First-principles data

When the C interstitial near the SiO2/4H-SiC(1-100) interface (located 0.6 Å from interface 2 within a-SiO2, at q = +2 bonded to 1 C + 1 O, at q = -2 bonded to 1 C + 2 Si) is calculated with r2SCAN (remark: one site in one model; shallow levels aren't counted), the stable charge with the Fermi level at the VBM of 4H-SiC is 2 e and the stable charge with the Fermi level at the CBM of 4H-SiC is -1 e.